orthorhombic B4 C4 Nb7 (011) surface in Immm, #71, B termination above B and Nb by DFT (r2SCAN) -> work function φ 3.96 eV
hexagonal Cu1 Sc1 Si1 (10-10) surface in P-62m, #189, a half layer of Cu termination above Cu1 Sc1 Si1 by DFT (r2SCAN) -> work function φ 3.96 eV